First-principles data

Q: What does r2SCAN give for substitutional Li on the Nb site (3-fold site) in Nb4AlC3 MAX phase (4.17% Li-doped)?
A: The lattice parameter a is 3.137 Å, the c is 24.30 Å, the average distance from the dopant site to its 3 nearest neighbors is 2.175 Å and the atomic volume change ΔΩ/Ω0 is -0.142 %.

Q: What does PBEsol give for Ga6AlP4As3 (Imm2, No. 44)?
A: The lattice parameter a is 3.917 Å, the b-axis length is 3.917 Å and the c is 38.69 Å.

Task: estimate the r2SCAN result for Cd substituting for Al in Nb2AlC MAX phase (P63/mmc) (12.5% Cd).
Answer: lattice parameter a 3.111 Å, c 14.05 Å, average distance from the dopant site to its 12 nearest neighbors 3.020 Å and atomic volume change ΔΩ/Ω0 1.166 %

Q: What does r2SCAN give for substitutional Pb on the In site (site 3 of 6) in In3N2P (P3m1, No. 156) (sublattice concentration 1/18)?
A: The lattice parameter a is 3.751 Å, the c is 18.50 Å, the average nearest-neighbor distance at the doped site is 2.252 Å and the atomic volume change ΔΩ/Ω0 is 1.188 %.

Task: estimate the r2SCAN result for Y2S2Te (Immm, No. 71).
Answer: lattice parameter a 4.195 Å, b-axis length 5.354 Å, c 13.47 Å, density ρ 4.055 g/cm³, average nearest-neighbor distance 2.793 Å and mean Y–neighbor distance (6 nearest neighbors) 2.843 Å

Q: What does r2SCAN give for substitutional Ti on the Nb site in ZrNbRuC (P-6m2, No. 187) (sublattice concentration 1/8)?
A: The lattice parameter a is 3.143 Å, the c is 13.60 Å, the average distance from the dopant site to its 3 nearest neighbors is 2.164 Å and the atomic volume change ΔΩ/Ω0 is -0.465 %.

Task: estimate the HSE06 result for Hg2GeTe4 (Fmm2) (remark: doubtful: a label or description may not fit the structure that was computed).
Answer: lattice parameter a 9.186 Å and b-axis length 9.190 Å

Q: What does HSE06 give for Mg2Cd3S3Se2 (Imm2, No. 44)?
A: The lattice parameter a is 4.182 Å, the b-axis length is 4.189 Å, the c is 29.30 Å, the density ρ is 4.140 g/cm³, the average nearest-neighbor distance is 2.531 Å and the shortest interatomic contact is 2.468 Å.

Task: estimate the r2SCAN result for Sb substituting for Bi in Sc4ZrNi2Bi (Fmmm) (1 in 4).
Answer: lattice parameter a 9.824 Å, b-axis length 9.828 Å, c 13.48 Å, average distance from the dopant site to its 10 nearest neighbors 3.092 Å and atomic volume change ΔΩ/Ω0 -0.707 %

Task: estimate the r2SCAN result for AuGa (P6_3/mmc, No. 194).
Answer: lattice parameter a 3.871 Å, c 5.763 Å, density ρ 11.85 g/cm³, average nearest-neighbor distance 2.659 Å and shortest interatomic contact 2.659 Å

Task: estimate the r2SCAN result for substitutional Ru on the W site (next to 8 W) in FeW3 (Fm-3m, No. 225) (sublattice concentration 1/24).
Answer: lattice parameter a 6.203 Å, average distance from the dopant site to its 8 nearest neighbors 2.683 Å and atomic volume change ΔΩ/Ω0 -0.637 %

Task: estimate the r2SCAN result for substitutional Ba on the Ti site in ilmenite nickel titanate (R-3, No. 148) (sublattice concentration 1/8) (remark: not the ground state).
Answer: lattice parameter a 5.110 Å, c 13.73 Å, average distance from the dopant site to its 6 nearest neighbors 2.564 Å and atomic volume change ΔΩ/Ω0 3.305 %

Q: What does r2SCAN give for B8 magnesium telluride?
A: The lattice parameter a is 4.208 Å and the c is 6.865 Å.

Q: What does r2SCAN give for substitutional Sb on the Pd site in TaPd2 (Immm, No. 71) (sublattice concentration 1/18)?
A: The lattice parameter a is 2.844 Å, the b-axis length is 3.936 Å, the c is 8.451 Å, the average distance from the dopant site to its 12 nearest neighbors is 2.867 Å and the atomic volume change ΔΩ/Ω0 is 1.502 %.

Task: estimate the r2SCAN result for Ta4Al2CN (P-3m1, No. 164).
Answer: lattice parameter a 3.015 Å, c 14.22 Å, density ρ 11.93 g/cm³, average nearest-neighbor distance 2.343 Å and shortest interatomic contact 2.161 Å

Task: estimate the r2SCAN result for substitutional Au on the Cu site in Mg5CuO6 (C2/m, No. 12) (sublattice concentration 1/4).
Answer: lattice parameter a 5.302 Å, b-axis length 8.835 Å, c 5.309 Å, average distance from the dopant site to its 4 nearest neighbors 2.178 Å and atomic volume change ΔΩ/Ω0 2.279 %